First-principles data

Task: estimate the DFT-LDA result for scandium and niobium co-doped HfO2, monoclinic P21/c polymorph, 12.5% and 12.5% of cation sites respectively (cell and ions relaxed to zero stress, single Hf24Sc4Nb4O64 SQS cell) (remark: not checked against measurements).
Answer: energy difference from the polar Pca2_1 phase, E − E(Pca2_1) -49.7 meV per formula unit